Task: estimate the HSE06 + spin-orbit coupling result for holes in the valence band of trigonal RhLaTeO6 (P-31c, no. 163) (remark: The holes are so heavy that they may hop rather than move in bands, which the calculation assumes).
Answer: S (600 K, doping 1e+18 cm⁻³) 863 uV/K, S (600 K, doping 1e+19 cm⁻³) 664 uV/K, S (600 K, doping 1e+20 cm⁻³) 466 uV/K and S (600 K, doping 1e+21 cm⁻³) 266 uV/K

Q: What does DFT-r2SCAN give for L21 SnNi2Sc?
A: The temperature coefficient of resistance (TCR) at 300 K is 0.35 % per K, the ρ(77 K) is 8.3 μΩ-cm, the 300 K resistivity of a 8 nm line along the most conductive of the three axes is 54 μΩ-cm, the current-weighted average electron MFP ⟨ℓ⟩ at 300 K is 3.7 nm, the Drude momentum relaxation time at 300 K is 7.4 fs and the electronic thermal conductivity κe at 300 K estimated using the Wiedemann-Franz law is 17 W m-1 K-1.